Ca3Mg8Rh4 (Fm-3m), (100) surface; r2SCAN meta-GGA; specific surface energy: 0.99 J/m2
tetragonal NbMo₂O₆ (P4₂/mnm), (110) surface; r2SCAN meta-GGA; specific surface energy: 1.07 J/m2
monoclinic Li₄BaCa₂Si₂N₆ (C2/m), (100) surface; r2SCAN meta-GGA (remark: perhaps lowered by a distortion); specific surface energy: 0.69 J/m2
hexagonal Zr₃CuBe₅ (P6̄2m), (303̄2) surface; r2SCAN meta-GGA; specific surface energy: 2.05 J/m2
pyrochlore-type Pm₂Zr₂O₇, (331) surface; r2SCAN meta-GGA; specific surface energy: 1.29 J/m2
orthorhombic MnFe₆Al (Cmmm), (111) surface; r2SCAN meta-GGA; specific surface energy: 2.47 J/m2
tetragonal AgI (P4/nmm), (106) surface; r2SCAN+rVV10 (remark: perhaps lowered by a distortion); specific surface energy: 0.25 J/m2
Zr2GeSeS4 (R3m), (11-20) surface; r2SCAN meta-GGA; specific surface energy: 0.73 J/m2
tetragonal Bi₃O₂Se₃ (I4/mmm), (001) surface; r2SCAN+rVV10; specific surface energy: 0.27 J/m2
trigonal TaMo₅Te₈ (P3₁), (202̄1) surface; r2SCAN meta-GGA; specific surface energy: 0.38 J/m2
tetragonal Li₈Sr (I4/mmm), (001) surface; r2SCAN meta-GGA; specific surface energy: 0.39 J/m2
La7YO12 (C2/c), (110) surface; r2SCAN meta-GGA; specific surface energy: 0.92 J/m2